C54-TiSi2 (110), film 6.2 angstroms in thickness / PBEsol / density of states within about 0.2 eV of the Fermi level: 0.495 states/eV per atom
NaZrS2 (R-3m), (11-20) surface, 7.2 Å film / optB88-vdW / density of states within about 0.2 eV of the Fermi level: 0.391 states/eV per atom